Computed values

Formula, Symmetry, Theory, net spin moment [μB per atom]
AlSb, F-43m, r²SCAN+rVV10, 0.0
HfNaON, P3m1, r2SCAN, 0.0
Fe2NBr3, Immm, r²SCAN+U+rVV10, 0.0
lithium niobium oxide (LiNbO3), R-3, HSE06, 0.0
lead iodide (PbI2), P-3m1, PBE, 0.0
Cu4Mn7O16, C2/m, r2SCAN, 0.8
calcium chloride (CaCl2), P4_2/mnm, PBE, 0.0
cesium potassium cerium chloride (Cs2KCeCl6), Fm-3m, r2SCAN, 0.1